SevenNet-l3i5 (machine-learned potential) predicts that orthorhombic Mg2Ba2AsPO (Cmcm, #63) has a bulk elastic modulus of 41 GPa.

PBEsol gives orthorhombic InAg2Au3 (Pmmn, #59) a bulk elastic modulus of 135 GPa.

LDA gives orthorhombic H2HgNCl (Pmma, #51) a bulk elastic modulus of 52 GPa.

PET-OMat-S (machine-learned potential) gives monoclinic Zr5Te3S (Cm, #8) a bulk elastic modulus of 69 GPa.

PET-OMat-S (machine-learned potential) predicts that Mn9Si2Ge (P-3m1) has a bulk elastic modulus of 130 GPa.

r2SCAN predicts that tetragonal Ni2Pt2Co3Fe3 (P4mm, #99) has a bulk elastic modulus of 215 GPa.

Stillinger-Weber (force field) predicts that CdHg3Se3Te (R3m) has a bulk elastic modulus of 49 GPa.

PBEsol predicts that Zr3Fe2Rh (P4/mmm) has a bulk elastic modulus of 167 GPa.

r2SCAN gives monoclinic GaAg2Y3 (C2/m, #12) a bulk elastic modulus of 72 GPa.

PBEsol predicts that cubic GaNiCoHf (F-43m, #216) has a bulk elastic modulus of 185 GPa.

EAM (force field) predicts that cubic Ni6CoFe (Fm-3m, #225) has a bulk elastic modulus of 172 GPa.

PET-OMat-S (machine-learned potential) predicts that tetragonal Ni2Co5Mn3 (P4mm, #99) (remark: not the ground state) has a bulk elastic modulus of 102 GPa.